Simulation summary

## RbKAgSb (P-6m2)
B1WC results
theoretical energy gap: 0.41 eV

## Pb3 S1 Se1 Te1 (C2/m), (100) in-plane biaxial strain of -1.2%
r2SCANh results
theoretical energy gap: 0.96 eV

## Mn2B2Si (Cmmm)
r2SCAN results
theoretical energy gap: 0.00 eV

## C1 N1 Na1 O1 (R3m), external pressure of 4 GPa
GLLB-SC results
theoretical energy gap: 8.11 eV

## ZnB2O4 (I4/m)
r2SCAN0 results
theoretical energy gap: 6.42 eV

## PbCd2ZnSe4 (Cm), +1.6% biaxial strain in the (010) plane
B3LYP results
theoretical energy gap: 1.24 eV

## Cu1 In1 Ni8 Sn2 (P3m1), same cell size and shape as PdNi₈CuSn₂
HISS results
theoretical energy gap: 0.00 eV

## Be1 S3 Te1 Zn3 (Ima2)
HSE06 results
theoretical energy gap: 1.90 eV

## TiO2(B) (C2/m), -1% uniaxial strain along [100]
PBEsol results
theoretical energy gap: 2.75 eV
experiment: TiO2 (TiO2 (B), C2/m): band gap = 3.0 eV (n-type)

## Sn3Ge2Si7 (P3m1), +2% biaxial strain in the (11-20) plane
HISS+SOC results
theoretical energy gap: 0.70 eV

## O1 Se3 Te1 (P1), uniaxial [010] strain of +1.5%
PBEsol results
theoretical energy gap: 1.07 eV

## Ag1 Au3 Sn3 (Cm), (100) in-plane biaxial strain of +0.5%
PBEsol results
theoretical energy gap: 0.00 eV

## KFeAlH6 (P312)
evGW0@PBEsol results
theoretical energy gap: 2.38 eV

## Ti5Pb (Cmmm), +1% biaxial strain in the (001) plane
PBEsol results
theoretical energy gap: 0.00 eV

## Ba1 Cu1 In1 Se1 Te2 (Cmc2₁)
HSE06 results
theoretical energy gap: 0.29 eV

## Al1 O3 Ti1 (Pnma), uniaxial [010] strain of +3%
PBEsol results
theoretical energy gap: 0.00 eV

## Sc3AlO6 (R3), at 9 GPa
LDA results
theoretical energy gap: 4.31 eV

## Ag1 Cu2 Ga1 S4 (Pmn2₁)
TPSS results
theoretical energy gap: 0.00 eV

## YCo2B2 (Fddd)
HISS+SOC results
theoretical energy gap: 0.00 eV

## Bi2 Te1 (P-3m1), external pressure of 1 GPa
r2SCAN+D3(BJ) results
theoretical energy gap: 0.00 eV

## A-type lutetium(III) oxide
HSE06 results
theoretical energy gap: 5.60 eV
experiment: Lu2O3 (cubic, Ia-3): band gap = 5.8 eV

## Cu2Te3 (R-3m)
r2SCAN results
theoretical energy gap: 0.00 eV

## Pt2SnGeSe2 (P21), -4.5% biaxial strain in the (001) plane, other dimensions held
PBEsol results
theoretical energy gap: 0.48 eV

## Co1 Nb1 Ni1 (Cmcm)
HSE06 results
theoretical energy gap: 0.00 eV